Computed values

- CuIn₃Sb₂Te₂ (P4̄m2, tetragonal), uniaxial strain ε = -3% along [100]: HISS theoretical energy gap 0.82 eV
- nickel monosilicide (P2₁3, cubic), in the unit cell of NiGe: HSEsol theoretical energy gap 0.00 eV; vs measured: unstrained NiSi (Pnma): band gap 0 eV (metallic, no gap)
- Li3ScBi2 (P-3m1): HSE06 hybrid DFT theoretical energy gap 0.00 eV
- K5H4F (R-3m): HSE06 hybrid DFT theoretical energy gap 4.55 eV
- AgAsBa₂ (R3m, rhombohedral): SOGGA11-X theoretical energy gap 2.37 eV
- Cu₄Ni₂Sb₃Sn₃ (R32, rhombohedral), +3% (112̄0) biaxial strain: HSE06 hybrid DFT theoretical energy gap 0.00 eV
- Al₂Se₂Te (I4₁md, tetragonal), under an applied pressure of 2 GPa: GGA-PBEsol theoretical energy gap 2.15 eV
- ordered Mg₀.₅Cd₀.₅Te₀.₅S₀.₅ (Pm, monoclinic), [001]–[010] shear strain: +3.6%: B1WC theoretical energy gap 1.99 eV
- SnTaV (Imma, orthorhombic), in the unit cell of TaVAl: HSE06 hybrid DFT theoretical energy gap 0.00 eV
- AlN₃ScY (P3m1, trigonal), uniaxial strain ε = +1.6% along [11̄00]: r2SCAN meta-GGA theoretical energy gap 0.74 eV
- BaPtAs (P-6m2): HSE06 hybrid DFT theoretical energy gap 0.00 eV
- O₈Si₃Ti (Cmmm, orthorhombic): evGW0@r2SCAN theoretical energy gap 4.73 eV
- ordered AlAs₀.₂₅Sb₀.₇₅ (R3m, rhombohedral), in the unit cell of Ga₄AsSb₃: HSE06 hybrid DFT theoretical energy gap 1.12 eV
- In₆Ni (P4/mmm, tetragonal): HISS+SOC theoretical energy gap 0.00 eV
- Pb₃SeTe₅Zn₃ (P3m1, trigonal), under an applied pressure of 1.5 GPa: r2SCAN meta-GGA theoretical energy gap 0.16 eV
- GeBiO2I (I4mm): WC theoretical energy gap 1.64 eV
- In₂PtRh (P4/mmm, tetragonal): HSE06 hybrid DFT theoretical energy gap 0.00 eV
- PtB2 (Pmmn): HSE06 hybrid DFT theoretical energy gap 0.00 eV
- Al₂GaIn₃P₆ (Pmm2, orthorhombic): GW (G0W0 from r2SCAN) theoretical energy gap 2.24 eV
- Cs₂O₈PbSe₂ (R3̄m, rhombohedral), in the unit cell of Rb₂PbSe₂O₈: rVV10 theoretical energy gap 3.62 eV
- Ca₄Cl₅P (C2/m, monoclinic), uniaxial strain ε = -2% along [100]: DFT-LDA theoretical energy gap 1.79 eV
- AuInZr (Cmcm, orthorhombic): HSE06 hybrid DFT theoretical energy gap 0.00 eV
- HP1-silicon disulfide, uniaxial strain ε = +0.8% along [010]: HSE06+D3 theoretical energy gap 4.33 eV
- Al₂N₃Sc (P6̄m2, hexagonal), uniaxial [11̄00] strain of +1.5%, laterally clamped: DSH theoretical energy gap 3.94 eV
- ordered PbSe₀.₈Te₀.₂ (I4/mmm, tetragonal): HSE06 hybrid DFT theoretical energy gap 0.67 eV
- titanium cobalt antimonide (P4/nmm, tetragonal): DFT-LDA theoretical energy gap 0.00 eV
- Al₅N₄P (I4̄m2, tetragonal): AM05 theoretical energy gap 0.00 eV
- HfS₆Ti₂ (P3̄1m, trigonal), in the unit cell of HfNb₂S₆: HSE06+D3(BJ) theoretical energy gap 0.61 eV
- BaLi₂Se₂SnTe₂ (Fmm2, orthorhombic): HSE06 hybrid DFT theoretical energy gap 1.80 eV
- Cd4ZnSeTe4 (R3m): HSE12s theoretical energy gap 1.33 eV
- Ba₂LaO₆Ta (C2/m, monoclinic), (001) biaxial strain, ε_∥ = -3%, ε_⊥ = 0: DFT-LDA theoretical energy gap 3.52 eV
- layered hexagonal MgMoN₂: TM theoretical energy gap 0.82 eV